BeHgS<sub>2</sub> in #122 | a fit to the RPA's screening (on r²SCAN's bands) | screening parameter: 1.28 Å⁻¹
Cu2MgSnSe4 in I-4 | a fit to the RPA's screening (on r²SCAN's bands) | screening parameter: 1.17 Å⁻¹
MgCu<sub>2</sub>SiTe<sub>4</sub> in #121 | a fit to the RPA's screening (on r²SCAN's bands) | screening parameter: 1.16 Å⁻¹
LaZnGeH in P3m1 | a fit to the RPA's screening (on r²SCAN's bands) | screening parameter: 1.29 Å⁻¹
ZnCu<sub>2</sub>SiTe<sub>3</sub>S in #1 | a fit to the RPA's screening (on r²SCAN's bands) | screening parameter: 1.21 Å⁻¹
BeCdS<sub>2</sub> in #33 | a fit to the RPA's screening (on r²SCAN's bands) | screening parameter: 1.29 Å⁻¹
spinel sodium tungstate | a fit to the RPA's screening (on r²SCAN's bands) | screening parameter: 1.37 Å⁻¹
ZnBi<sub>2</sub>Cs<sub>2</sub>S<sub>5</sub> in #62 | a fit to the RPA's screening (on r²SCAN's bands) | screening parameter: 1.18 Å⁻¹
monoclinic BiSrO<sub>3</sub> | a fit to the RPA's screening (on r²SCAN's bands) | screening parameter: 1.28 Å⁻¹
orthorhombic LaGaO3 in Pnma | a fit to the RPA's screening (on r²SCAN's bands) | screening parameter: 1.48 Å⁻¹
copper aluminum ditelluride in #122 | a fit to the RPA's screening (on r²SCAN's bands) | screening parameter: 1.17 Å⁻¹
β-NaFeO2-type zinc germanium nitride | a fit to the RPA's screening (on r²SCAN's bands) | screening parameter: 1.42 Å⁻¹